{"formula": "AlPO4(10-10) (P3_121) with a ZrO2(110) (Fm-3m) overlayer", "xc": "r²SCAN+rVV10 with HSE06 band edges", "valence band offset ΔEv (positive if lower in AlPO4) [eV]": 1.95, "conduction band offset ΔEc (positive if lower in AlPO4) [eV]": -0.89}
{"formula": "R-3m Sb2Te3(0001) on I-42d AgAlTe2(101)", "xc": "r²SCAN+rVV10", "W_sep [J m-2]": 0.22, "shortest nearest-neighbor distance across the interface [angstrom]": 2.89, "interface dipole barrier [eV]": -0.22}